a shorted capacitor of wurtzite Al0.67Sc0.33N (0001) between Mo(110) electrodes (8 cation planes thick, ordered alloy with zigzag chains of the rarer cation, bcc Mo strained to fit the film, single domain, with 1/3 O added for each outermost cation at its top interface, polarized toward the top interface, at the interface that the polarization points away from) was studied in r²SCAN+rVV10 (remark: not checked against measurements; an interface reacted), where its areal number density of film N to electrode Mo contacts equals 19.3 per nm², its minimum N(film)–Mo(electrode) interatomic distance d_min equals 2.06 Å, its mean separation of film N and electrode Mo atoms in contact across the interface equals 2.33 Å, its areal number density of film Al to electrode Mo contacts equals 13.3 per nm², its minimum Al(film)–Mo(electrode) interatomic distance d_min equals 2.66 Å and its mean separation of film Al and electrode Mo atoms in contact across the interface equals 2.92 Å.